vdW-DF3-opt2 predicts that YAuIn5 in P4/mmm has a calculated E_gap of 0.00 eV.
PBEsol+SOC gives AgScMnCl6 in P312 a highest spin moment of any atom of 4.419 μB and a maximum magnitude of the site-projected orbital moment of 0.003 μB.